Simulation summary

We ran SCAN+rVV10 on tetragonal GaNbO₄ (gallium orthoniobate) (I-4m2) (cell parameters taken from AlNbO₄) and found that its calculated direct band gap is 2.622 eV.
When tetragonal YScPt (P4/nmm) is calculated with rSCAN, the DOS near EF (about ±0.2 eV) is 1.661 states/eV per atom.